DFT results

Within WC, a (1 0 0) slab of Cu₅Ge (C2/m, #12) (15.3 Å thick) (remark: doubtful: it includes the strain energy of another functional's geometry) is found to have a surface energy of 1.58 J/m².

A neutral Y self-interstitial in YAgSeTe (Cmm2, #35) (32-atom supercell, referenced to the pure elements) was studied in N12 (remark: doubtful: it includes the strain energy of another functional's geometry), where its formation energy equals -0.39 eV.

ordered In₀.₂₅Ga₀.₇₅Sb (Pmm2, #25) was studied in PBE0, where its calculated widest gap near the Fermi level equals 1.092 eV and its calculated gap between filled and empty levels equals 1.092 eV. In the lab, In0.25Ga0.75Sb (alloy, F-43m) shows a band gap of 0.5 eV (polycrystal, 300 K, electrical and optical).

A (11-20) slab of ScAuIn (P-6m2, #187) (11.6 Å thick) was studied in r2SCAN+SOC (remark: doubtful: it includes the strain energy of another functional's geometry), where its surface energy equals 1.27 J/m².

Within HSE06+D3, a freestanding sheet of HgPF₆Br (P1, #1) (2-layer) is found to have a calculated smallest direct gap of 1.139 eV.

Within LDA, Ti₃Se₄ (P6₃/m, #176) is found to have a density of states within about 0.4 eV of the Fermi level of 0.532 states/eV per atom.

Within SevenNet-l3i5 (machine-learned potential), Rh₈Cu (I4/mmm, #139) (remark: without LO-TO splitting) is found to have a highest zone-center phonon frequency of 200 cm⁻¹.

Within r²SCAN, a (0 0 1) slab of FeAu₄ (I4/mmm, #139) (9.9 Å thick) is found to have a work function of 5.08 eV.

A neutral vacancy on the As sublattice (site 2 of 2) in Y₈SiAs₄S₃ (R-3m, #166) (32-atom supercell, referenced to the pure elements) was studied in PET-OMAD-S (machine-learned potential), where its formation energy equals 3.79 eV.

MoReS₃Se (Cm, #8) was studied in r2SCAN+D3(BJ) (remark: doubtful: the average over energy may be far from the value at the Fermi level itself, and can even change the other way), where its density of states within about 0.4 eV of the Fermi level equals 0.417 states/eV per atom.

Ti substituting for Cr in MgMnCr4Se8 (I-4m2) (1 in 8) was studied in r²SCAN, where its net spin moment of the cell equals 32 μB and its largest spin moment on one atom equals 4.383 μB.

A K-for-Ba substitution in Ba₂SrGa (P4/mmm, #123) (substituted fraction x = 1/16) was studied in GGA-PBEsol, where its density of states within about 0.4 eV of the Fermi level equals 1.027 states/eV per atom.

Y3Ru2In (P4/mmm) was studied in HSE, where its calculated band gap equals 0.00 eV.

Within SOGGA, a neutral vacancy on the In sublattice (8-fold site) in Mg₇In₂Ga (P3m1, #156) (40-atom supercell, referenced to the pure elements) is found to have a formation energy of 1.04 eV.

Within MACE-MPA-0 (machine-learned potential), the (11-20) surface of CoNiCu2 (P3m1) (5.0 Å film) is found to have a surface energy of 1.97 J/m².

Within r2SCAN+D3(BJ), Li2IrBr5Cl (P1) is found to have a formation energy of -1.17 eV per atom.

A neutral vacancy on the Li sublattice in LiBH₄ phase III (48-atom host supercell) was studied in LDA (remark: doubtful), where its net spin moment of the cell equals 0.332 μB and its largest spin moment on one atom equals 0.013 μB.

Within GGA-PBEsol, a (10-10) slab of ordered Pb₂CdSe₂.₅Te₀.₅ (P-3m1, #164) (7.4 Å thick) is found to have an ionization potential of 4.80 eV.

A (110) thin film of RhPtPd₂Ga₂ (thickness ≈ 7 Å, indices referred to the ordered cell, Al substituted for the outermost Ga) was studied in HSE, where its density of states within about 0.2 eV of the Fermi level equals 0.374 states/eV per atom.

Within HSE, Y2Ni2O5 (P42/m) is found to have a bulk modulus of 171 GPa.

Within r2SCAN+SOC, Pd₃Se₄ (C2/m, #12) is found to have a density of states within about 0.4 eV of the Fermi level of 0.486 states/eV per atom.

Within SCAN+rVV10, a neutral vacancy on the O sublattice (site 5 of 5) in V₂O₅ (Cc, #9) (28-atom host supercell) is found to have a net spin moment of the cell of 2 μB and a largest spin moment on one atom of 0.891 μB.

Within r²SCAN, a neutral Tl vacancy (site 2 of 3) in Pd13Tl9 (P-3m1) (44-atom cell) is found to have a density of states within about 0.4 eV of the Fermi level of 0.376 states/eV per atom.

SrBe₂PAs (I4mm, #107) was studied in GGA-PBEsol, where its elastic constant C13 equals 36.62 GPa, its elastic constant C33 equals 122.2 GPa, its elastic constant C44 equals 24.79 GPa, its Poisson's ratio (Hill average) equals 0.276, its longitudinal speed of sound in a polycrystal equals 5.428 km/s and its transverse speed of sound in a polycrystal equals 3.021 km/s.